Calculated properties

Task: estimate the SevenNet-0+D3(BJ) (machine-learned potential) result for ordered PbZr<sub>0.5</sub>Ti<sub>0.5</sub>O<sub>3</sub> in P4/mcc.
Answer: highest zone-centre vibration of the computed cell 807.3 cm⁻¹ and energy relative to the I4/m order 13.07 meV/atom

Q: What does MACE-MPA-0 (machine-learned potential) give for ordered SrZr<sub>0.5</sub>Ti<sub>0.5</sub>O<sub>3</sub> in P4/mbm?
A: The highest zone-centre vibration of the computed cell is 794.8 cm⁻¹ and the energy relative to the I4/m order is -0.475 meV/atom.

Task: estimate the MACE-MPA-0 (machine-learned potential) result for Sr2RuNbO6 in P4/mcc.
Answer: highest zone-centre vibration of the computed cell 719.4 cm⁻¹ and energy relative to the I4/m order 19.89 meV/atom

Task: estimate the SevenNet-l3i5 (machine-learned potential) result for Zr<sub>2</sub>TiSi in R-3m (remark: not the ground state).
Answer: highest zone-centre vibration of the computed cell 272.1 cm⁻¹

Q: What does MACE-MPA-0 (machine-learned potential) give for RuZrSr<sub>2</sub>O<sub>6</sub> in P4/mbm?
A: The highest zone-centre vibration of the computed cell is 786.6 cm⁻¹ and the energy relative to the I4/m order is 8.143 meV/atom.

Q: What does PET-OMAD-S (machine-learned potential) give for HgSi<sub>4</sub> in Fmmm?
A: The highest zone-centre vibration of the computed cell is 419.6 cm⁻¹.

Task: estimate the SevenNet-l3i5 (machine-learned potential) result for NbCuO<sub>3</sub> in R3c.
Answer: highest zone-centre vibration of the computed cell 743.0 cm⁻¹

Q: What does PET-MAD-S 1.6 (machine-learned potential) give for CdN<sub>4</sub> in C2/m?
A: The highest zone-centre vibration of the computed cell is 1339 cm⁻¹.

Task: estimate the PBEsol result for MgO in Fm-3m.
Answer: highest zone-centre vibration of the computed cell 559.1 cm⁻¹

Task: estimate the WC result for a sheet of PbO (on the lattice of SnO).
Answer: highest zone-centre vibration of the computed cell 522.4 cm⁻¹

Task: estimate the LDA result for SnCaO<sub>2</sub> in Pmma.
Answer: highest zone-centre vibration of the computed cell 431.6 cm⁻¹

Task: estimate the MACE-MPA-0 (machine-learned potential) result for BeSrO<sub>2</sub> in Cmcm.
Answer: highest zone-centre vibration of the computed cell 894.4 cm⁻¹

Task: estimate the SevenNet-0 (machine-learned potential) result for rock-salt HfN in Fm-3m.
Answer: highest zone-centre vibration of the computed cell 345.7 cm⁻¹

Task: estimate the MACE-MPA-0 (machine-learned potential) result for Fe in I4/mmm (+2.4% uniaxial strain along [001], other dimensions held).
Answer: highest zone-centre vibration of the computed cell 110.8 cm⁻¹

Task: estimate the PBEsol result for rhombohedral Sb in R-3m.
Answer: highest zone-centre vibration of the computed cell 141.5 cm⁻¹

Q: What does rev-vdW-DF2 give for SnS in Pmn2<sub>1</sub>?
A: The highest zone-centre vibration of the computed cell is 100.7 cm⁻¹.

Task: estimate the SevenNet-0 (machine-learned potential) result for TaW<sub>2</sub>N<sub>3</sub> in Immm.
Answer: highest zone-centre vibration of the computed cell 658.1 cm⁻¹

Task: estimate the MACE-MPA-0 (machine-learned potential) result for Ti<sub>2</sub>PbSrO<sub>6</sub> in Imm2 (under uniaxial strain of +1.5% in the [001] direction).
Answer: highest zone-centre vibration of the computed cell 787.7 cm⁻¹, energy relative to the unstrained cell 1.227 meV/atom and uniaxial stress, positive in tension 1.952 GPa

Q: What does PBEsol give for MnSe in R-3m?
A: The highest zone-centre vibration of the computed cell is 174.7 cm⁻¹ and the largest spin moment on one atom is 4.082 μB.

Task: estimate the PBEsol result for ordered Na<sub>0.5</sub>Li<sub>0.5</sub>Se in P-6m2.
Answer: highest zone-centre vibration of the computed cell 259.2 cm⁻¹ and energy relative to the P3m1 order with 50% unlike pairs 0.408 meV/atom

Task: estimate the PBE result for AsNbO4 in Pnna.
Answer: highest zone-centre vibration of the computed cell 909.2 cm⁻¹

Q: What does r2SCAN give for alpha-Bi?
A: The highest zone-centre vibration of the computed cell is 113.7 cm⁻¹.

Task: estimate the PBE result for rock-salt ZnO in Fm-3m.
Answer: highest zone-centre vibration of the computed cell 483.8 cm⁻¹

Task: estimate the MACE-MPA-0 (machine-learned potential) result for ordered Hf<sub>0.25</sub>Zr<sub>0.75</sub>O<sub>2</sub> in C2/c.
Answer: highest zone-centre vibration of the computed cell 682.6 cm⁻¹ and energy relative to the P-4m2 order -0.696 meV/atom

Task: estimate the SevenNet-l3i5 (machine-learned potential) result for ordered SrHf<sub>0.5</sub>Zr<sub>0.5</sub>O<sub>3</sub> in Pmna.
Answer: highest zone-centre vibration of the computed cell 788.1 cm⁻¹ and energy relative to the C2/m order 1.595 meV/atom

Q: What does SevenNet-l3i5 (machine-learned potential) give for WNb<sub>2</sub>CN<sub>2</sub> in Cm?
A: The highest zone-centre vibration of the computed cell is 625.0 cm⁻¹ and the energy relative to the Amm2 order is -4.514 meV/atom.

Q: What does PBEsol give for GeHfO4 in P-3m1 (P3m1 order with 38% unlike pairs)?
A: The highest zone-centre vibration of the computed cell is 1049 cm⁻¹ and the energy relative to the P-6m2 order is 64.08 meV/atom.

Task: estimate the PBE result for gray As.
Answer: highest zone-centre vibration of the computed cell 244.8 cm⁻¹

Task: estimate the rev-vdW-DF2 result for rock-salt SrO.
Answer: highest zone-centre vibration of the computed cell 313.6 cm⁻¹

Q: What does SevenNet-0 (machine-learned potential) give for CrAgO<sub>2</sub> in C2/m?
A: The highest zone-centre vibration of the computed cell is 562.0 cm⁻¹.

Task: estimate the PBE result for Mo in I4/mmm (remark: doubtful).
Answer: highest zone-centre vibration of the computed cell 271.5 cm⁻¹

Task: estimate the LDA result for Si in Pm-3m.
Answer: highest zone-centre vibration of the computed cell 258.8 cm⁻¹